{"formula": "Sc5SbS4", "sg": "Immm", "case": "(001) surface, ending in half a plane of ScSb over S", "xc": "DFT-r2SCAN", "outer atoms move out from slab middle (Sc) [Å]": -0.46, "outer atoms move out from slab middle (Sb) [Å]": 0.30}
{"formula": "zinc-blende InP", "case": "vacancy-assisted diffusion of substitutional Sn on In sites, -2 charge state", "xc": "RPA+ on HSE06's orbitals", "remark": "this method missed its lab check", "migration barrier (in all three dimensions) [eV]": 2.03}
{"formula": "(101)-oriented TaSiAs surface", "sg": "#129", "case": "terminated by As over Si", "xc": "DFT-r2SCAN", "surface energy [J/m²]": 1.93}
{"formula": "FeSi-type RuSi", "case": "V_Si, in the growth limit that most favours this defect", "xc": "r2SCAN with HSE06 band edges", "remark": "further charges may be stable", "formation energy with Fermi level in mid gap [eV]": 1.66}
{"formula": "Y3Ni6Al2", "sg": "Im-3m", "case": "neutral Ni vacancy, Ni-rich", "xc": "DFT-r2SCAN", "formation energy [eV]": 1.75}
{"formula": "CoGa₃", "sg": "#136", "case": "neutral V_Co, Co-rich regime", "xc": "DFT-r2SCAN", "formation energy [eV]": 1.16}
{"formula": "PdS₂", "sg": "#12", "xc": "DFT-HSE06", "calculated layer band gap [eV]": 1.93}
{"formula": "(100)-oriented Y₂MgSi₂ surface", "sg": "#127", "case": "terminated by Si over Y", "xc": "DFT-r2SCAN", "work function [eV]": 3.83}
{"formula": "La2Cu2O5", "sg": "C2/c", "case": "(001) surface, ending in Cu over CuO2", "xc": "DFT-r2SCAN", "surface energy [J/m²]": 0.98}
{"formula": "Mg₂GeSiN₄", "sg": "#31", "case": "Al_Si, in the growth limit that most favours this defect", "xc": "r2SCAN with HSE06 band edges", "remark": "further charges may be stable", "formation energy with Fermi level in mid gap [eV]": 0.46}
{"formula": "Sr₃In₂P₄", "sg": "#58", "case": "La_Sr, under growth conditions most conducive to the defect, on the 2a site at (0, 0, 0)", "xc": "r2SCAN+rVV10 with HSE06 band edges", "formation energy with Fermi level in mid gap [eV]": 0.16}
{"formula": "AgCuS", "sg": "#62", "case": "Cl_S, in the growth limit that most favours this defect", "xc": "r2SCAN with HSE06 band edges", "formation energy with Fermi level at valence band top (charge +1) [eV]": 0.70, "formation energy with Fermi level at valence band top (charge 0) [eV]": 1.69, "formation energy with Fermi level at valence band top (charge -1) [eV]": 2.45}
{"formula": "Ba3FeSbO7", "sg": "I4mm", "case": "neutral Fe vacancy, Fe-rich", "xc": "r2SCAN+U", "formation energy [eV]": 5.53}
{"formula": "Fe₃Al₂Si₃", "sg": "#2", "case": "V_Si, 2i site, fractional coordinates 0.28, 0.04, 0.53, growth regime where this defect forms most readily", "xc": "r2SCAN with HSE06 band edges", "remark": "further charges may be stable", "formation energy with Fermi level at valence band top (charge -4) [eV]": 2.97}
{"formula": "Ca2NF", "sg": "Fd-3m", "case": "C on N's site, in the growth that favours it most", "xc": "r2SCAN with HSE06 band edges", "remark": "further charges may be stable", "formation energy with Fermi level in mid gap [eV]": 2.03}
{"formula": "TiS₂", "sg": "#164", "xc": "DFT-HSE06", "calculated layer band gap [eV]": 0.79}